DFT results

compound & space group & case & theory & remark & ω$_{max}$(Γ) [1/cm] \\
\hline
In$_{4}$NPAs$_{2}$ & R3m, #160 & - & GFN1-xTB (tight binding) & without LO-TO splitting & 441 \\
wurtzite AlP & P63mc & -1% biaxial strain in the (0001) plane & DFT-PBEsol & without LO-TO splitting & 442 \\
In$_{7}$PAs$_{6}$ & R3, #146 & - & PET-OMat-S (machine-learned potential) & without LO-TO splitting & 288 \\
Al2SeS & P-6m2 & - & rev-vdW-DF2 & without LO-TO splitting & 472 \\
bismuth gallium aluminum selenide (Bi$_{2}$Ga$_{2}$Al$_{2}$Se$_{9}$) & Pbam, #55 & - & MACE-MPA-0 (machine-learned potential) & without LO-TO splitting & 302 \\
zirconium chloronitride & - & two-dimensional (2D) nanosheet & DFT (r2SCAN) & without LO-TO splitting & 667 \\
ordered Ga$_{0.5}$Al$_{0.5}$N & R3m, #160 & - & SevenNet-0 (machine-learned potential) & without LO-TO splitting & 670 \\
intermetallic Fe$_{3}$CoMn$_{3}$ & Cm, #8 & - & PET-OMat-S (machine-learned potential) & without LO-TO splitting & 255 \\